| Compound | Case | Method | Remark | Result |
|---|---|---|---|---|
| GaN | nitrogen vacancy, net spin 0 μB at charge +3 and 1 μB at charge +2 | HSE06 | one charge is never the lowest (negative U); from an extrapolated curve; such barriers missed their lab check, and real ones can be far lower | electron capture barrier Eb (classical, CCD, initial charge state q = +3) 0.82 eV |
| amorphous In-Ga-Zn oxide (In:Ga:Zn = 4:2:3) | O atom (bonded to 3 In and 1 Zn at 1.94 to 2.27 Å), defect-free, quenched sample 5 | r2SCAN | such values missed their lab check; a learned potential made the glass | ¹⁷O quadrupolar coupling constant C_Q -1.84 MHz; EFG asymmetry parameter η 0.20 |
| elementary step CNH* + * → NH* + C* on W(110) | - | r²SCAN+rVV10//rev-vdW-DF2 | not checked against measurements | ΔE_rxn (species adsorbed separately) -1.36 eV |
| an interstitial N2 molecule in amorphous In2O3 | at a site beside a void where it rests at charge 0 as an N2 molecule, with N bonded to no metal, and N bonded to no metal, Fermi level at the conduction band minimum, against N2 gas | HSE06 (relaxed in HSE06) | a learned potential made the glass; not checked against measurements; without dispersion; one site in one model | ΔEf (charge 0) 1.54 eV |